Simulation summary

amorphous InGaZnO4, Zn atom (bonded to 5 O at 2.05 to 2.22 Å), sample 6, generated by quenching, no defect introduced / HSE06 on r2SCAN geometries (remark: such values missed their lab check; a learned potential made the glass) / ⁶⁷Zn C_Q: 15.7 MHz